DFT results

formula, space group, system, method, remark, result
Al₂ZnV, I-4m2, -, HSE06 hybrid DFT, -, bulk modulus 125 GPa
SnCdPb₃S₅, R3m, -, GGA-PBEsol, -, elastic constant C33 91.80 GPa; elastic constant C44 37.32 GPa; Poisson's ratio (Hill average) 0.312; longitudinal speed of sound in a polycrystal 3.803 km/s; transverse speed of sound in a polycrystal 1.988 km/s; elastic Debye temperature 229.4 K
CuMgCa, P4/nmm, -, r²SCAN+rVV10, doubtful: it includes the strain energy of another functional's geometry, energy of formation -0.06 eV per atom
Cs2CaCl2I2, I4/mmm, +1.5% uniaxial strain along [100], GGA-PBEsol, -, "energy relative to the unstrained cell 0.896 meV/atom; uniaxial stress, positive in tension 0.477 GPa"
GaAl3AsSb3, R3m, "+3% uniaxial strain along [1-100], other dimensions held", r2SCAN meta-GGA, -, mean distance to the nearest neighbour 2.606 Å; shortest distance from Ga to its first shell of neighbours 2.655 Å; longest distance from Ga to its first shell of neighbours 2.679 Å
W₃Ta₂V, P4/mmm, -, GGA-PBEsol, -, lowest optical phonon at the zone centre (negative if imaginary) 66.23 cm⁻¹; resistivity from phonons at 300 K (in the basal plane) 6.739 μΩ cm; resistivity from phonons at 300 K (along c) 8.639 μΩ cm; electron-phonon coupling constant λ 0.458; electrons' mean free path at 300 K 10.38 nm
Al₂In₃P₂Sb₃, R3m, under biaxial strain of +3% in the (0001) plane, SevenNet-0 (machine-learned potential), without LO-TO splitting, top optical phonon 416 cm⁻¹
TiWSiGe, Pmm2, -, GGA-PBEsol, -, lowest optical phonon at the zone centre (negative if imaginary) 92.41 cm⁻¹; electron-phonon coupling constant λ 0.367; electrons' mean free path at 300 K 6.377 nm
CrB4, Immm, +1.6% biaxial strain in the (001) plane, r2SCAN meta-GGA, -, "density of states within about 0.2 eV of the Fermi level 0.126 states/eV per atom; energy relative to the unstrained cell 7.473 meV/atom; mean in-plane stress, positive in tension 9.739 GPa"
In₂Cu₄TiMg, P4/mmm, -, r2SCAN meta-GGA, -, resistivity from phonons at 300 K (in the basal plane) 21.29 μΩ cm; resistivity from phonons at 300 K (along c) 14.15 μΩ cm; electron-phonon coupling constant λ 0.268; electrons' mean free path at 300 K 9.613 nm
Mn₄BC, I422, -, HISS, -, volume 8.1 Å³ per atom
SnNaAs, P3m1, -, PET-OMat-S+D3(BJ) (machine-learned potential), -, energy of formation -0.32 eV per atom